Computed values

LAK on r2SCAN geometries predicts that an In atom (with a share of the trapped electrons; neighbours O at 2.09, 2.22, 2.26, 2.45 and 2.47 Å; nearest metal Zn at 2.65 Å; 5.4 Å from the defect) at an O vacancy holding one H (charge -1; as H on metal; the missing O was bonded to 1 Ga and 3 Zn; nearest metals Ga at 1.8 Å, Zn at 1.9 Å, Zn at 2.5 Å, Zn at 2.9 Å and Zn at 3.3 Å) in amorphous In-Ga-Zn oxide (In:Ga:Zn = 2:1:3) (remark: such values missed their lab check, which had only other elements; a learned potential made the glass; it may ionize in a larger cell; metals trap two of the electrons, and in HSE06 such forms are almost never as stable as charge +1) has a ¹¹⁵In quadrupolar coupling constant C_Q of -392 MHz and an asymmetry parameter η of the electric field gradient tensor of 0.84.
r2SCAN predicts that an In atom (bonded to 5 O; 3.56 Å from the defect) at an O vacancy (charge 0; the missing O was bonded to 4 Zn; nearest metals Zn at 1.6 Å, Zn at 1.9 Å, Zn at 1.9 Å, Zn at 3.0 Å and In at 3.6 Å) in amorphous InGaZnO_x (In/Ga/Zn molar ratio 1/1/4) (remark: such values missed their lab check, which had only other elements; a learned potential made the glass) has a ¹¹⁵In quadrupolar coupling constant C_Q of 176 MHz and an asymmetry parameter η of the electric field gradient tensor of 0.62.
LAK on r2SCAN geometries predicts that an In atom (bonded to 6 O; 3.08 Å from the defect) at interstitial H (charge +1; as a hydroxyl; nearest metals In at 2.7 Å, In at 2.8 Å, Zn at 2.8 Å, In at 2.9 Å and In at 3.1 Å) in amorphous indium zinc oxide with an atomic In:Zn ratio of 2:1 (remark: such values missed their lab check, which had only other elements; a learned potential made the glass) has a ¹¹⁵In quadrupolar coupling constant C_Q of 206 MHz.
HSE06 on r2SCAN geometries predicts that an In atom (bonded to 5 O and 1 H; to 6 O without the defect; 2.05 Å from the defect) at an O vacancy holding one H (charge +1; as H on metal; the missing O was bonded to 3 In; nearest metals In at 2.0 Å, In at 2.0 Å, In at 2.2 Å, Zn at 3.3 Å and In at 3.6 Å) in amorphous indium zinc oxide with an atomic In:Zn ratio of 5:1 (remark: such values missed their lab check, which had only other elements; a learned potential made the glass) has a ¹¹⁵In quadrupolar coupling constant C_Q of -150 MHz.
LAK on r2SCAN geometries gives an In atom (bonded to 6 O at 2.08 to 2.45 Å) in amorphous In-Ga oxide (In:Ga = 1:2) (defect-free, quenched sample 5) (remark: such values missed their lab check, which had only other elements; a learned potential made the glass) a ¹¹⁵In quadrupolar coupling constant C_Q of -258 MHz.
LAK on r2SCAN geometries predicts that an In atom (bonded to 5 O; to 6 O without the defect; 2.50 Å from the defect) at an O vacancy holding one H (charge +1; as H on metal; the missing O was bonded to 2 In and 2 Ga; nearest metals In at 2.1 Å, Ga at 2.2 Å, Ga at 2.4 Å, In at 2.5 Å and Zn at 2.9 Å) in amorphous InGaZnO_x (In/Ga/Zn molar ratio 2/3/1) (remark: such values missed their lab check, which had only other elements; a learned potential made the glass) has a ¹¹⁵In quadrupolar coupling constant C_Q of -254 MHz.
r2SCAN predicts that an In atom (bonded to 5 O; 3.50 Å from the defect) at an O vacancy (charge 0; the missing O was bonded to 3 In; nearest metals In at 1.9 Å, In at 1.9 Å, In at 2.5 Å, In at 3.0 Å and Ga at 3.4 Å) in amorphous InGaZnO_x (In/Ga/Zn molar ratio 3/2/1) (remark: such values missed their lab check, which had only other elements; a learned potential made the glass) has a ¹¹⁵In quadrupolar coupling constant C_Q of 114 MHz and an asymmetry parameter η of the electric field gradient tensor of 0.84.
r2SCAN with semicore states gives an In atom (bonded to 5 O at 2.06 to 2.41 Å) in amorphous InGaZnO_x (In/Ga/Zn molar ratio 3/1/1) (no defects, quench #7) (remark: such values missed their lab check, which had only other elements; a learned potential made the glass; the sign means little, as η is near 1) a ¹¹⁵In quadrupolar coupling constant C_Q of -250 MHz.